First-principles data

MgZn₇Se₈ (space group F4̄3m, no. 216), tantalum in an interstitial position (Taᵢ), an ordered alloy, with the pure elements as reservoirs
functional: rev-vdW-DF2 with HSE06 band edges
remark: a lower state may be missing; not checked against measurements
midgap formation energy: 3.74 eV
thermodynamically stable charge state at EF = E_VBM + Eg/2: 2 e

transition state of the gas-phase ligand exchange Ir(acac)(cod) + TiCl4 → Ir(cod)Cl + Ti(acac)Cl3, singlet path, step 2 of 2; acac: acetylacetonate, cod: 1,5-cyclooctadiene
functional: ωB97X-D3(BJ)
Ti–O distance (bond formed in the reaction): 1.78 angstrom
Ti-O MBO (bond formed on reaction): 0.89

monoclinic HfO2 (space group P21/c), Ti on Hf's site next to Zr on Hf's site, charge -1, spin 1/2, about C1 symmetry, nucleus: O with 1 Ti at 2.03 Å, 1 Zr at 2.03 Å and 1 Hf at 2.09 Å, 2.03 Å from the atom with the most spin
functional: DD-PBE0 on HSE06 geometries
isotropic part of the ¹⁷O hyperfine tensor: 4.35 MHz
¹⁷O dipolar hyperfine coupling T (A∥ = a_iso + 2T): -1.75 MHz
e²qQ/h for ¹⁷O: -1.10 MHz
atomic spin population (Voronoi partitioning): 0.014 electrons

S migration along the hcp Ru (112̄1)[11̄00] symmetric tilt GB
functional: r2SCAN
remark: this method missed its lab check
Em(S_Ru–V_Ru) along [11̄00]: 1.68 eV
Em(S_Ru–V_Ru) along [112̄6̄]: 1.83 eV
migration energy of the S interstitial or interstitialcy along [11̄00]: 0.86 eV
migration energy of the S interstitial or interstitialcy along [112̄6̄]: 1.07 eV

Al₂O₃ film on the Al₀.₂₅Ga₀.₇₅N(0001) substrate, O atom (bonded to 3 Al at 1.82 to 1.85 Å; 1.5 Å from the defect's centre; 3.7 Å into the amorphous Al2O3 from the interface at the Ga face (0001) of Al0.25Ga0.75N) at an O vacancy (charge +2; 2.7 Å into the amorphous Al2O3 from the interface at the Ga face (0001) of Al0.25Ga0.75N) in a stack
functional: r2SCAN ΔSCF on HSE06 geometries
remark: atoms' shifts narrowly missed their lab check; one small model of the interface; the glass has partly ordered
O 1s BE shift (reference: mean peak position inside the amorphous Al₂O₃, defect absent): 1.34 eV

amorphous oxide with a metal composition of In:Ga:Zn = 1:3:6, O atom (bonded to 1 Ga and 3 Zn; 3.04 Å from the defect) at interstitial H (charge -1; as a hydroxyl; nearest metals Zn at 2.5 Å, Ga at 2.5 Å, Zn at 2.5 Å, Ga at 2.7 Å and Zn at 3.0 Å)
functional: r2SCAN
remark: such values missed their lab check; a learned potential made the glass; metals trap two of the electrons, and in HSE06 such forms are almost never as stable as charge +1; includes a lasting rearrangement of the glass
oxygen-17 quadrupolar coupling C_Q: -1.60 MHz
EFG tensor asymmetry: 0.64

(100) slab in vacuum with 6 cation layers cleaved from bulk α-PbO₂-type TiO₂ (space group Pbcn), indexed on a 4.5 × 5.5 × 4.9 Å cell, with 3 H2O taken up on each face per 27 Å² cell
functional: PBEsol on r2SCAN+rVV10 geometries
remark: the same calculation in r2SCAN+rVV10 missed its lab check
surface formation energy (mean of both faces, relative to the crystal and free H2O at 0 K): -0.49 J/m^2
reaction energy per H₂O taken up by the bare film (negative if exothermic): -1.001 eV

reaction SiH3N(CH3)2* → N(CH3)2* + SiH3* on Si-terminated PtSi(011) (axes b < a < c) precovered with 5.1 F per nm², 1.58 nm² cell
functional: rev-vdW-DF2
remark: the surface itself rearranges; the layer rearranges into a higher form than its reference, and a lower one may exist
r(N···Si) of the scissile bond in the transition structure: 2.19 angstrom
TS imaginary mode frequency with a frozen slab (absolute value): 179 cm⁻¹
total net Bader charge of the adsorbed species in the TS geometry: -0.12 e
ZPE correction to the forward barrier: 0.03 eV

GaAs(110) surface without adsorbates, neutral N atom on As's site, 1.35 nm² cell
functional: RPBE//r2SCAN+rVV10
remark: r2SCAN+rVV10 missed its lab check
total-energy difference E_surface layer − E_6th layer: -0.14 eV
E_seg (layer 6 → layer 2), negative if favorable: -0.28 eV
segregation energy, 6th atomic layer → 3rd atomic layer (negative = favourable): 0.11 eV
E_seg, 6th → 4th layer (negative if favorable): -0.05 eV

interstitial O near the interface of orthorhombic Hf0.5Zr0.5O2(100) on amorphous SiO2, 4.8 Å into the amorphous SiO2 from interface 1, bonded to 2 Si at charge 0, bonded to 2 Si at charge -2
functional: TASK
remark: one site in one model; a metastable level in HSE06; the defect moves or rebonds away from this site; its depth differs with its charge; the same calculation in HSE06 missed its lab check
Fermi energy, from the orthorhombic Hf₀.₅Zr₀.₅O₂ VBM, at which charge states 0 and -1 are equally stable: 2.13 eV
Fermi energy, from the orthorhombic Hf₀.₅Zr₀.₅O₂ VBM, at which charge states -1 and -2 are equally stable: 2.40 eV

indium zinc oxide (amorphous, 2 In per 1 Zn), Zn atom (bonded to 4 O at 1.91 to 2.06 Å) (the higher in coupling of 2 such), defect-free, quenched sample 5
functional: r2SCAN with semicore states
remark: such values missed their lab check; a learned potential made the glass
⁶⁷Zn quadrupole coupling constant (C_Q): 42.6 MHz

unmodified ZrO₂(1̄11) in the monoclinic phase, ordered monolayer of the thiol C11H25NS (R-SH → RS* + H*, R = 11-aminoundecyl, H* on a surface anion)
functional: BEEF-vdW on rev-vdW-DF2 geometries
remark: this kind of calculation missed its lab check; at one density or more, protons moved, so the layer isn't quite the equation's product
packing density with the lower energy per molecule (2.25 vs. 4.51): 2.25 molecules/nm²